formula & space group & system & functional & remark & result & lab value \\
\hline
monoclinic Y6AsBi3Sb2 & C2 & - & r2SCAN & - & average distance between Sb and its 6 nearest neighbours 3.107 Å; average distance between Bi and its 6 nearest neighbours 3.138 Å & - \\
monoclinic Na3CuHg2Ge2S8 & C2 & - & LDA & doubtful: it includes the strain energy of another functional's geometry & energy of mixing ΔE_mix (reference states: Na2HgGeS4 and Cu2HgGeS4, both in space group I-42m) 27.50 meV per atom & - \\
rhombohedral Sc2SbTe (11-20) surface & R-3m & 8.2 Å slab & r2SCAN & - & electronic density of states near the Fermi level (within about 0.2 eV) 0.731 states/eV per atom & - \\
AuSe6Br2 & P-1 & neutral Se-on-Br antisite, 27-atom cell, from the pure elements & r2SCAN & doubtful: it includes the strain energy of another functional's geometry & ΔEf 0.71 eV & - \\
triclinic Ga7As5Sb2 & P1 & neutral Ga on the As site (GaAs) (site 3 of 5), 28-site supercell, all Δμ = 0 relative to the elemental phases & optB88-vdW & doubtful: it includes the strain energy of another functional's geometry & ΔEf 1.43 eV & - \\
CdHg4SSe4 & Imm2 & - & PBEsol & - & volume per atom 28.0 Å3/atom & - \\
trigonal Mg2NiO3 (11-20) surface & P-3m1 & 8.9 Å slab & HSE06 & - & surface energy 2.27 J/m2 & - \\
orthorhombic Pd5Au2Ag & Pbam & - & optB88-vdW & - & electronic density of states near the Fermi level (within about 0.4 eV) 1.115 states/eV per atom & - \\
HfIn7Bi8 & C2 & far pair & r²SCAN-L & - & electronic density of states near the Fermi level (within about 0.4 eV) 0.475 states/eV per atom & - \\
orthorhombic In2S3 & Fddd & - & mBEEF & - & theoretical bandgap energy 1.44 eV & In2S3 (I41/amd): band gap = 2.1 eV \\
Pt5PdCu6 & P2/m & - & vdW-DF2 & - & electronic density of states near the Fermi level (within about 0.4 eV) 0.978 states/eV per atom & - \\
tetragonal ordered Hf0.8Zr0.2Co & P4/mmm & - & MACE-MPA-0 (machine-learned potential) & - & incompressibility 139 GPa & - \\
tetragonal MgHf2Pd9 & P4/mmm & neutral Pd vacancy (VPd) (site 3 of 4), 24-site supercell, all Δμ = 0 relative to the elemental phases & SCAN+rVV10 & doubtful: it includes the strain energy of another functional's geometry & ΔEf 2.29 eV & - \\
tetragonal Rb2SeBr4 & I4/mmm & I dopant on a Br site (IBr), 1 of 16 replaced & r2SCAN & - & energy of substitution 0.40 eV & - \\
CrFe2Al & P4/mmm & - & WC & - & electronic density of states near the Fermi level (within about 0.2 eV) 1.149 states/eV per atom; average vF 1.933 10⁵ m/s; highest spin magnetic moment among all atomic sites 0.000 μ_B & - \\
Ca2Ir2RuAu & C2/m & - & r2SCAN & - & volume per atom 18.4 Å3/atom & - \\
orthorhombic MgHf2O5 & Cmcm & - & PBEsol & - & theoretical bandgap energy 4.84 eV & - \\
BaSnBi2 & - & (001)-oriented slab, thickness: approx. 9 Å, indexing: ordered cell, substitution: P for outermost Bi & rMS-RPBEl & doubtful: the cells may differ in a second way, such as a distortion that only some of them made, so their differences needn't come from the stated change & E_vac − EF 3.47 eV & - \\
tetragonal Cs3CdBr5 & I4/mcm & Ga dopant on a Cd site (GaCd), 1 of 4 replaced & rSCAN & doubtful: it includes the strain energy of another functional's geometry & energy of substitution 1.34 eV & - \\
tetragonal MgRhCu2 & P4/mmm & neutral N interstitial defect (N_i), supercell size: 32 atoms & PBEsol & - & electronic density of states near the Fermi level (within about 0.4 eV) 0.416 states/eV per atom & - \\
DySI & Pmmn & - & r²SCAN+D3(BJ) & not the ground state & volume per atom 34.0 Å3/atom & - \\
Ge3Se2O4 & P1 & - & PBEsol & - & E_form -1.08 eV/atom & - \\
tetragonal ScRhCu2 (100) surface & I4/mmm & 7.3 Å slab & LDA & - & electronic density of states near the Fermi level (within about 0.2 eV) 0.355 states/eV per atom & - \\
tetragonal Zn3P2 & - & - & GW (G0W0 from HSE06) & - & theoretical widest band gap in the vicinity of the Fermi level 1.303 eV; theoretical electronic gap between occupied and empty levels 1.303 eV & band gap = 1.5 eV \\